Calculated properties

Q: What does PBEsol give for Y4InSnC2 (P-6m2, No. 187) (remark: without LO-TO splitting)?
A: The maximum zone-center phonon frequency (no LO-TO splitting) is 471 cm-1.